Computed values

PET-OMat-S (machine-learned potential) gives a neutral Cu interstitial in Ag7Cu2 (space group R-3) (36-atom cell, Cu-rich) a defect formation energy of 1.1 eV.
PBEsol gives a neutral Zn-on-Ge antisite in Y3PdZn3Ge2 (space group P31m) (54-atom cell, from the pure elements) a defect formation energy of 1.4 eV.
AM05 gives the neutral La vacancy (VLa) in tetragonal CaLa₂In₉ (space group P4/mmm) (vs. pure elements, 24 atoms/cell) (remark: doubtful: it includes the strain energy of another functional's geometry) a defect formation energy of 3.0 eV.
HSE06 gives a neutral Te vacancy in Nb5Te (space group Cmmm) (24-atom cell, Nb-rich) (remark: doubtful: it includes the strain energy of another functional's geometry) a defect formation energy of 3.2 eV.
PBEsol gives the neutral S vacancy (VS) (site 3 of 4) in monoclinic ordered GeS₀.₅Se₀.₅ (space group Cm) (vs. pure elements, 48 atoms/cell) a defect formation energy of 2.4 eV.
PBEsol gives a neutral Te-on-Ag antisite in Ag2HgSnTe4 (space group I-42m) (32-atom cell, from the pure elements) (remark: doubtful) a defect formation energy of 1.1 eV.
LDA predicts that the neutral Pb vacancy (VPb) (next to 1 S and 5 Se) in orthorhombic Pb₈SSe₆Te (space group Cmmm) (vs. pure elements, 32 atoms/cell) (remark: doubtful: it includes the strain energy of another functional's geometry) has a defect formation energy of 2.5 eV.
r2SCAN predicts that a neutral V interstitial in V4AgTe8 (space group I-4m2) (26-atom cell, from the pure elements) has a defect formation energy of -0.2 eV.